Simulation summary

tetragonal FeNi4Cu3 [I4/mmm] was studied in r2SCAN, where its Vzz at the Fe nucleus equals -2.31 ×10²¹ V/m², its asymmetry parameter of the electric field gradient at Fe equals 0.00, its Vzz at the Ni nucleus equals -0.68 ×10²¹ V/m², its asymmetry parameter of the electric field gradient at Ni equals 0.59, its magnitude of the Ni quadrupole coupling constant equals 2.68 MHz and its position of the highest-frequency peak in the nickel NQR spectrum equals 1.41 MHz.

ScRhSn2 [Cmcm] was studied in r2SCAN, where its CIE 1976 lightness equals 74, its color coordinate a* equals 3, its CIE b* equals 0.00 and its chroma (C*ab) equals 3.